Simulation summary

RbMgP (P4/nmm) was studied in PET-OMAD-S (machine-learned potential), where its elastic stiffness coefficient c44 equals 13.04 GPa, its ν_VRH equals 0.223, its longitudinal sound velocity vl (polycrystalline) equals 4.178 km s⁻¹, its polycrystalline transverse sound velocity equals 2.494 km s⁻¹ and its θD from elastic constants equals 276.9 K.

Within PET-MAD-S 1.6+D3(BJ) (machine-learned potential), Fr2KI3 (P-3m1) (P3m1 order with 33% unlike pairs) is found to have a volume per atom of 54 Å³/atom.

Within r2SCAN+rVV10, ZrMo2Se4Te2 (Cm) is found to have a smallest first-neighbour distance of selenium of 2.499 angstrom and a longest Se bond length in the first coordination shell of 2.708 angstrom.

Within PET-OMAD-S (machine-learned potential), LiCdInTe2Se (P1) (P1 site ordering, fraction of unlike pairs = 56%) is found to have an E_form of -0.6 eV per atom.

Within r2SCAN, BaAuP (I-4m2) is found to have an elastic stiffness coefficient c33 of 127.1 GPa, an elastic stiffness coefficient c44 of 25.09 GPa, a ν_VRH of 0.294, a longitudinal sound velocity vl (polycrystalline) of 3.608 km s⁻¹, a polycrystalline transverse sound velocity of 1.950 km s⁻¹ and a θD from elastic constants of 219.3 K.

Within PBEsol, KScIn2Br6 (R3) (R3 site ordering, fraction of unlike pairs = 80%) (remark: doubtful: a label or description may not fit the structure that was computed) is found to have a ΔE relative to the R3 ordered structure (100% unlike pairs) of -0.810 meV per atom.

Within HSE06, MgHgZn2Te4 (C2) is found to have a configurational energy (I-42m ordering taken as zero) of -4.497 meV per atom.

titanium monosilicide (TiSi) (Cmmm) (+0.5% strain applied along the [001] axis) was studied in GW (G₀W₀@PBE), where its electronic density of states near the Fermi level (within about 0.2 eV) equals 0.528 states/eV per atom and its average Fermi velocity equals 4.700 10⁵ m/s.

Within r2SCAN+D3(BJ)-ATM, YGe3 (Cmcm) (under an applied pressure of 2 GPa) is found to have a volume per atom of 20 Å³/atom.

HfZr3S3Se5 (Cm) was studied in r2SCAN+D3(BJ), where its a equals 25.18 angstrom, its b lattice parameter equals 3.735 angstrom, its lattice constant c equals 6.452 angstrom, its theoretical density equals 5.334 g/cm³, its mean nearest-neighbour distance equals 2.602 angstrom and its β angle of the conventional unit cell equals 104.6 deg.

SiCl4 (I-43m) was studied in PBEsol+D3(BJ), where its electron effective mass equals 4.25 m₀.

Experiment gives unstrained Al (Fm-3m) a band gap of 0 eV (a metal, no gap). Within PBEsol, dhcp aluminum (under biaxial strain of +0.75% in the (0001) plane) is found to have a calculated energy gap of 0.0 eV.